DFT results

AcHgO6I (P312, no. 149) ((0001) plane strained biaxially by +3%, remaining dimensions unchanged) was studied in AM05, where its calculated band gap equals 1.29 eV.
Within PBEsol, TiW2NbC4 (Pmm2) is found to have a bulk modulus of 343 GPa.
beta-BaHfP2O8 was studied in HSE06, where its a-axis lattice constant equals 5.244 Å, its lattice parameter c equals 7.570 Å, its crystal density equals 4.658 g/cm3 and its average nearest-neighbour interatomic distance equals 1.685 Å.
Within LDA, La2AgCu (Amm2, no. 38) is found to have a N(E) within ~0.2 eV of EF of 0.909 states/eV per atom and a mean carrier speed at the Fermi energy of 2.801 10⁵ m/s.
Within r2SCAN, LaYCuZn (P4mm, no. 99) (lattice parameters set to LaYAuZn values) is found to have an average nearest-neighbour interatomic distance of 3.099 Å and an average of the 13 shortest interatomic distances from the Cu site of 3.313 Å.
ordered CdSe0.5Te0.5 (R3m, no. 160) was studied in PET-OMat-S (machine-learned potential), where its formation energy from the elements equals -0.53 eV per atom.
Ba3Ca (Fm-3m) (on the lattice of Ba3Sr) was studied in PBEsol (remark: doubtful), where its mean carrier speed at the Fermi energy equals 1.976 10⁵ m/s.
Within PBEsol, Ba2WO5 (C2/c) is found to have a relative permittivity εr (electronic contribution, averaged over directions) of 4.789 and an orientationally averaged refractive index in the long-wavelength limit of 2.188.
Pt3Se8 (R-3, no. 148) was studied in r2SCAN, where its lowest optical-branch frequency at the BZ center (negative for an imaginary mode) equals 38.32 cm^-1.
Within SevenNet-l3i5 (machine-learned potential), MgZn4SSe4 (I-4m2, no. 119) ([001] axis strained uniaxially by -1%) is found to have a strain energy Es of 0.283 meV atom⁻¹ and an axial stress under uniaxial loading (tensile positive) of -0.381 GPa.
Within PBEsol, Rb2SrSnTe4 (I-42m) (remark: doubtful) is found to have a hole effective mass (harmonic mean over directions) of 1.319 m_0.
Within HSE06+D3, HfSnSSe3 (P3m1, no. 156) (4 GPa) is found to have a volume per atom of 22.5 Å3/atom.
Within PET-MAD-S 1.6 (machine-learned potential), Ti3W3Al2C4 (P-3m1, no. 164) is found to have a Voigt–Reuss–Hill shear modulus of 126.4 GPa, an E_Hill of 309.7 GPa, a c11 of 339.0 GPa, a c12 of 99.61 GPa, a c13 of 119.1 GPa and a c33 of 338.0 GPa.
LaPtSb (P3m1, no. 156) was studied in PBEsol, where its Debye temperature from elastic wave velocities equals 207.8 K.
ZnInGaS4 (I-4, no. 82) was studied in HSE06, where its lowest optical-branch frequency at the BZ center (negative for an imaginary mode) equals 92.78 cm^-1.
TiMo2Pt (F-43m, no. 216) was studied in PBEsol, where its N(E) within ~0.2 eV of EF equals 1.416 states/eV per atom, its mean carrier speed at the Fermi energy equals 2.448 10⁵ m/s, its Voigt–Reuss–Hill shear modulus equals 58.24 GPa, its E_Hill equals 161.7 GPa, its c11 equals 283.8 GPa and its c12 equals 220.8 GPa.
Li5Cu (P4/mmm, no. 123) (lattice parameters set to Ag5Cu values) was studied in r2SCAN (remark: without LO-TO splitting), where its maximum zone-center phonon frequency (no LO-TO splitting) equals 386 cm^-1.
GeTe2 (Fdd2, no. 43) was studied in LDA, where its calculated lowest direct bandgap equals 0.420 eV.
Nb5Mo (Cmmm, no. 65) ([010] axis strained uniaxially by -1.2%) was studied in PBEsol (remark: without LO-TO splitting), where its maximum zone-center phonon frequency (no LO-TO splitting) equals 237 cm^-1.
Within optB88-vdW, ZrInSi2 (P4/mmm, no. 123) (remark: doubtful) is found to have a mean carrier speed at the Fermi energy of 5.986 10⁵ m/s.
Within r2SCAN+D3(BJ), MoSTe (Cm, no. 8) is found to have an a-axis lattice constant of 13.88 Å, a b of 3.350 Å, a lattice parameter c of 10.07 Å, a crystal density of 6.430 g/cm3, an average nearest-neighbour interatomic distance of 2.502 Å and a cell angle beta (conventional cell) of 122.2 °.
VAu4 (I4/mmm, no. 139) (under biaxial strain of +1.5% in the (001) plane) was studied in r2SCAN, where its volume per atom equals 16.8 Å3/atom.
Rb2KTeF (P4/mmm, no. 123) was studied in AM05 (remark: doubtful: it includes the strain energy of another functional's geometry), where its energy relative to the composition-weighted average of Rb3TeF and K3TeF in their Pm-3m forms equals 7.249 meV atom⁻¹.
Within PBEsol, MgSiO3 (C2/m) (+1.6% biaxial strain in the (001) plane) is found to have a strain energy Es of 4.285 meV atom⁻¹ and a mean in-plane stress (negative in compression) of 4.511 GPa.
YScGa2N4 (C2/m) was studied in r2SCAN, where its static dielectric constant κ equals 37.6.
BaSrZnTeO6 (F-43m, no. 216) was studied in LDA+U (remark: doubtful), where its relative permittivity εr (electronic contribution, averaged over directions) equals 4.442 and its orientationally averaged refractive index in the long-wavelength limit equals 2.108.
Within r2SCAN, PbSi4C (Imm2) (-1.2% uniaxial strain along [010]) (remark: doubtful: the k-mesh, or the interpolation on it, may be too coarse) is found to have an a-axis lattice constant of 3.471 Å, a lattice parameter c of 17.23 Å, a minimum distance from C to its nearest neighbors of 1.964 Å and a largest C–ligand distance in the first coordination shell of 1.964 Å.
Within r2SCAN+rVV10, AgIr2Cu (P4/mmm, no. 123) is found to have a N(E) within ~0.2 eV of EF of 1.461 states/eV per atom and a mean carrier speed at the Fermi energy of 3.246 10⁵ m/s.
Within HSE06+D3, Al3GaSe2S2 (Pm, no. 6) is found to have an average distance between Ga and its 4 nearest neighbours of 2.442 Å and an average distance between Al and its 4 nearest neighbours of 2.408 Å.
Mn3Pt (Pm-3m) was studied in AM05, where its net magnetic moment μ equals 0.39 μ_B/atom.
Within HSE06, Y3Au2Ge (P4/mmm, no. 123) is found to have a calculated band gap of 0.00 eV.
Within HSE06, Au3Zn (I4/mmm, no. 139) is found to have a lowest optical-branch frequency at the BZ center (negative for an imaginary mode) of 58.27 cm^-1.